| Compound | Space group | Case | Theory | Work function [eV] |
|---|---|---|---|---|
| Bi1 La2 Rh2 | - | slab cut parallel to the (100) plane, about 8 Å thick (on the ordered crystal's own axes), with Pr for the outermost La | DFT (PBEsol) | 3.05 |
| Hf1 Pd1 Si1(010) surface | P2<sub>1</sub>/m, #11 | 7.8 Å film | DFT (PBEsol) | 4.44 |